Compound	Space group	Functional	Remark	Result
As4 B1 In3	R3m	GFN1-xTB (tight binding)	-	average volume per atom 23.9 Å3/atom
Heusler LuCu2In	Fm-3m	r²SCAN	doubtful: it includes the strain energy of another functional's geometry	formation energy -0.34 eV atom⁻¹